According to TPSS, Cd4SSe2Te in I-4m2 has a N(E) within ~0.2 eV of EF of 0.266 states/eV per atom.
According to DFT-PBEsol, Nb2TaAl in P4/mmm has a N(E) within ~0.2 eV of EF of 0.645 states/eV per atom, a mean magnitude of the group velocity on the Fermi surface of 3.492 10⁵ m/s, a G_VRH of 72.63 GPa, a Hill Young's modulus EH of 191.5 GPa, an elastic stiffness constant C11 of 255.6 GPa and an elastic stiffness constant C12 of 150.6 GPa.
According to DFT-r2SCAN, Fe3CoPdIr in P3m1 has a N(E) within ~0.2 eV of EF of 0.762 states/eV per atom, a degree of spin polarisation around EF of -66.36 %, a largest atomic spin magnetic moment of 3.123 Bohr magnetons and an orbital moment of the most magnetic element of 0.078 Bohr magnetons.
At the DFT-PBEsol level, La2Rh4PtBi3 in P-4m2 shows a N(E) within ~0.2 eV of EF of 0.490 states/eV per atom, a G_VRH of 28.59 GPa, a Hill Young's modulus EH of 79.24 GPa, an elastic stiffness constant C11 of 141.8 GPa, an elastic stiffness constant C12 of 104.7 GPa and an elastic stiffness constant C13 of 99.25 GPa.
At the DFT-r2SCAN level, K2ZrTaC6 in Fm-3m (remark: doubtful) shows a N(E) within ~0.2 eV of EF of 0.610 states/eV per atom.
According to DFT-PBEsol, TiPtGeSi in Pmn2_1 has a N(E) within ~0.2 eV of EF of 0.401 states/eV per atom.
According to DFT-PBEsol, Ti3Mo4 in I4/mmm (on the lattice of V3Mo4) has a N(E) within ~0.2 eV of EF of 1.222 states/eV per atom.
At the SCAN+rVV10 level, Ta4N5 in I4/m (-1.5% uniaxial strain along [100]) shows a N(E) within ~0.2 eV of EF of 0.159 states/eV per atom.
According to DFT (LDA), Cd2Sn2STe3 in P4mm has a N(E) within ~0.2 eV of EF of 0.293 states/eV per atom.
According to DFT-PBEsol, rock-salt TaC in Fm-3m (-3.6% biaxial strain in the (111) plane) has a N(E) within ~0.2 eV of EF of 0.293 states/eV per atom, a mean magnitude of the group velocity on the Fermi surface of 9.925 10⁵ m/s, an E_strain of 63.20 meV/atom and a mean in-plane stress σ∥ (positive = tensile) of -26.88 GPa.
At the WC level, Zr4C2AsO in R-3m shows a N(E) within ~0.2 eV of EF of 0.384 states/eV per atom.
According to AM05, Ca2Rh in I4/mcm has a N(E) within ~0.2 eV of EF of 0.591 states/eV per atom.